With DFT (r2SCAN), we obtain for monoclinic NiPt4Mo2Si5 in #6 (under uniaxial strain of -1% in the [001] direction) a volume of 14.6 Å³ per atom. With optB88-vdW, we obtain for trigonal Si6C5Ge in #156 an energy of formation of -0.06 eV per atom. Calculations on rhombohedral SnI2 in #166 with rVV10 yield a volume of 41.4 Å³ per atom. Calculations on a nanosheet of GaSe with DFT (PBEsol) yield an ionization potential of 5.88 eV. With WC, we obtain for orthorhombic SnHf2GeO8 in #35 a calculated band gap of 2.12 eV. Calculations on monoclinic Al2LuLaO6 in #14 with DFT (r2SCAN) yield a calculated band gap of 3.85 eV. Calculations on rhombohedral GeTe (-0.8% (11-20) biaxial strain) with DFT (PBEsol) yield a lowest optical phonon at the zone centre (negative if imaginary) of 72.37 cm⁻¹. As measured, GaS (P63/mmc) has a band gap of 2.4 eV (approximate). With HSE06@PBE, we obtain for hexagonal GaS a calculated band gap of 2.26 eV. Calculations on monoclinic SnSi2O6 in #5 with GW (G₀W₀@PBE) yield a calculated band gap of 6.09 eV. With RPBE, we obtain for otavite (CdCO3) in R-3c a lowest optical phonon at the zone centre (negative if imaginary) of 74.26 cm⁻¹. With TPSS, we obtain for orthorhombic Al4CuNiIr2 in #65 (under uniaxial strain of +2.4% in the [010] direction) a density of states within about 0.2 eV of the Fermi level of 0.314 states/eV per atom. Calculations on orthorhombic Zr3N2O3 in #36 (-2.25% (001) biaxial strain) with PET-OMAD-S+D3(BJ) (machine-learned potential) yield an energy relative to the unstrained cell of 16.79 meV/atom and a mean in-plane stress, positive in tension of -8.738 GPa.